DFT results

formula & method & remark & activation barrier from the adsorbed reactant [eV] \\
\hline
MoO$_{2}$(C$_{2}$H$_{4}$)F* → MoO$_{2}$F* + C$_{2}$H$_{4}$* on Mo(110) & rev-vdW-DF2 & this method missed its lab check & 0.53 \\
*CH$_{3}$C(O)CHC(CH$_{2}$)O → *CH$_{2}$C(O)CHC(CH$_{2}$)O + *H over Ru(10$\bar{1}$5) & RPBE//rev-vdW-DF2 & - & 0.47 \\